First-principles data

[hybrid DFT (HSE06)] monoclinic zirconium(IV) oxide in No. 14, (F_{i} + Cl_{O}) complex, charge -1, spin 1/2, on the O site with 3 Zr at a mean 2.09 Å, about C1 symmetry, nucleus: Zr with 7 O at 2.06 to 2.28 Å, 3.16 Å from the atom with the most spin (remark: hardly checked against measurements for such a metal; much of the isotropic part may be the PAW potential's error; the isotropic part is numerically unsure by about 3 MHz; the orbital term is left out, and may be large; the isotropic part lacks core polarization): principal ⁹¹Zr hyperfine value (smallest in size) = 14.4 MHz, principal ⁹¹Zr hyperfine value (middle in size) = 26.8 MHz, principal ⁹¹Zr hyperfine value (largest in size) = 32.3 MHz